Computed values

Q: What does r2SCAN give for Ir5ZnGa4 (P4/mmm)?
A: The resistivity times mean free path along worst axis is 25.5 ×10⁻¹⁶ Ω m².

Q: What does HSE06 give for FeIrO4 (I4_1md)?
A: The theoretical band gap is 0.94 eV.

Q: What does r2SCAN give for SrCu6Al6 (Immm)?
A: The reflectance (450 nm) is 59 %, the reflectance (550 nm) is 58 %, the reflectance (633 nm) is 58 % and the reflectance (650 nm) is 60 %.

Task: estimate the r2SCAN result for Mg4Ni5Sn6 (R3m).
Answer: electrons per atom (filled shells, Ni 3d) 9.0, band centre from the Fermi level (filled shells, Ni 3d) -1.80 eV, electrons per atom (filled shells, Sn 5s) 1.6, band centre from the Fermi level (filled shells, Sn 5s) -7.54 eV, electrons per atom (filled shells, Sn 5p) 3.2 and band centre from the Fermi level (filled shells, Sn 5p) -2.99 eV

Q: What does r2SCAN+rVV10 give for C10H10BiBr5N2 (P-1)?
A: The field gradient Vzz (Bi) is -3.56 ×10²¹ V/m², the field gradient's asymmetry (Bi) is 0.81, the quadrupole coupling size (Bi) is 36.4 MHz and the highest NQR line (Bi) is 5.73 MHz.

Task: estimate the r2SCAN result for La8Ru2In (C2/m).
Answer: magnetic moment 0.00 μB per atom

Task: estimate the r2SCAN+rVV10 result for β-metaboric acid.
Answer: formation energy -2.04 eV per atom
When it is measured, the formation enthalpy is -189.8 kcal/mol (II, monoclinic, single crystal, 298 K, solution calorimetry).

Q: What does r2SCAN+U give for Sr2La6Cu3IrO16 (C2/m)?
A: The magnetic moment is 0.07 μB per atom.

Task: estimate the HSE06 result for Li4V(BO3)2 (Pnnm).
Answer: theoretical band gap 4.08 eV

Task: estimate the r2SCAN result for polar lithium osmate.
Answer: Neel temperature 669 K, mean field temperature 883 K, Curie Weiss temperature -817 K, magnon bandwidth 263 meV and fastest magnon speed 83 km/s

Task: estimate the r2SCAN+rVV10 result for C17H17BrO4 (P-1).
Answer: electrons per atom (filled shells, C 2p) 2.7, band centre from the valence band top (filled shells, C 2p) -4.77 eV, electrons per atom (filled shells, H 1s) 0.7, band centre from the valence band top (filled shells, H 1s) -5.21 eV, electrons per atom (filled shells, O 2p) 4.4 and band centre from the valence band top (filled shells, O 2p) -3.81 eV

Q: What does HSE06 give for FrRa2Zn2F9 (R3m)?
A: The theoretical least direct gap is 6.97 eV, the theoretical band gap with spin-orbit coupling is 6.42 eV and the theoretical least direct gap with spin-orbit coupling is 6.42 eV.

Task: estimate the HSE06 result for RbNdSi(CN2)4 (I-4) (remark: 4f levels left out).
Answer: theoretical least direct gap 5.55 eV

Task: estimate the r2SCAN result for La3Y2Rh2 (C2/m).
Answer: plasma frequency 2.84 eV, rms Fermi velocity 3.17 ×10⁵ m/s, resistivity times mean free path 20.7 ×10⁻¹⁶ Ω m², lowest plasma frequency 2.31 eV, highest plasma frequency 3.37 eV and resistivity times mean free path along best axis 15.2 ×10⁻¹⁶ Ω m²

Task: estimate the r2SCAN + SOC result for Mg2RuH6 (Fm-3m).
Answer: valence spin splitting 0.00 meV, valence spin splitting coefficient α 0.00 eV Å, conduction spin splitting 0.00 meV and conduction spin splitting coefficient α 0.00 eV Å

Q: What does r2SCAN+rVV10 give for C6H6I2N2O (P-1)?
A: The bulk over shear modulus is 2.00, the longitudinal sound speed is 3.00 km/s, the transverse sound speed is 1.64 km/s, the mean sound speed is 1.83 km/s, the Debye temperature is 232 K and the minimum lattice thermal conductivity is 0.63 W/(m K).

Q: What does r2SCAN give for BaSrPd2P2 (P-3m1)?
A: The field gradient Vzz (Ba) is -10.9 ×10²¹ V/m², the field gradient's asymmetry (Ba) is 0.00, the quadrupole coupling size (Ba) is 62.3 MHz, the highest NQR line (Ba) is 31.1 MHz, the field gradient Vzz (Sr) is -2.97 ×10²¹ V/m² and the field gradient's asymmetry (Sr) is 0.00.

Task: estimate the r2SCAN result for CaMg3Au2 (Pmc2_1).
Answer: states at the Fermi level per eV per atom of its element (Ca 3d) 0.51 and states at the Fermi level per eV per atom of its element (Au 5d) 0.038

Q: What does r2SCAN give for Ca2In2O5 (Pnma)?
A: The bulk modulus is 109 GPa.

Task: estimate the r2SCAN result for Sr3Pt2Si2 (Immm).
Answer: formation energy -0.84 eV per atom

Q: What does HSE06 give for AcMoO4Br (C2/m)?
A: The theoretical least direct gap is 3.63 eV, the theoretical band gap with spin-orbit coupling is 3.34 eV and the theoretical least direct gap with spin-orbit coupling is 3.59 eV.

Task: estimate the r2SCAN result for HfPt6Sb (P4/mmm).
Answer: reflectance (450 nm) 56 %, reflectance (550 nm) 56 %, reflectance (633 nm) 55 % and reflectance (650 nm) 55 %

Task: estimate the r2SCAN result for Gd4PtCd (F-43m).
Answer: volume 27.5 Å³ per atom

Q: What does r2SCAN give for PrPdGa (Pnma)?
A: The mean Bader basin volume (Pr) is 21.0 Å³, the mean Bader basin volume (Pd) is 23.7 Å³ and the mean Bader basin volume (Ga) is 19.0 Å³.

Q: What does HSE06 give for AgPdO3 (Cmmm)?
A: The sizes of the largest moments within atomic spheres (Ag) is 0.39 μB and the sizes of the largest moments within atomic spheres (O) is 0.24 μB.

Q: What does r2SCAN+U+rVV10 shifted to the HSE06 gap give for ZnMn3O10 (P-1)?
A: The onset of direct absorption at 1 per μm is 3.69 eV, the theoretical onset above band gap is 0.02 eV, the onset of direct absorption at 10 per μm is 4.40 eV, the direct absorption at 589 nm is 0.00 per μm and the efficiency of an ideal solar cell 0.5 μm thick by direct absorption is 0.5 %.

Task: estimate the r2SCAN result for Hf2Mo2C3 (C2/m).
Answer: field gradient Vzz (Hf) 12.3 ×10²¹ V/m², field gradient's asymmetry (Hf) 0.02, quadrupole coupling size (Hf) 1005 MHz, highest NQR line (Hf) 215 MHz, field gradient Vzz (Mo) -10.9 ×10²¹ V/m² and field gradient's asymmetry (Mo) 0.15

Q: What does r2SCAN give for Ta4Nb4Pd (I4/mmm)?
A: The states at the Fermi level is 0.75 per eV per atom.

Q: What does r2SCAN+U give for double perovskite Eu2NiMnO6?
A: The magnetisation is 1.78 T.

Q: What does r2SCAN give for the Mössbauer hyperfine parameters of 99Ru in Fe2CoRuP2 (Pmc2_1)?
A: The isomer shift against Ru metal (Ru) is -0.61 mm/s, the quadrupole coupling (Ru) is 0.39 mm/s, the field gradient Vzz (Ru) is 5.08 ×10²¹ V/m² and the field gradient's asymmetry (Ru) is 0.60.

Task: estimate the r2SCAN+rVV10 result for K2PmSmSe4 (P2/m).
Answer: nearest neighbours (Sm–Se) 2.93 Å, nearest neighbours (Pm–Se) 2.95 Å and nearest neighbours (K–Se) 3.28 Å

Task: estimate the r2SCAN result for Fr2BiF6 (P-3m1).
Answer: field gradient Vzz (F) 11.4 ×10²¹ V/m² and field gradient's asymmetry (F) 0.05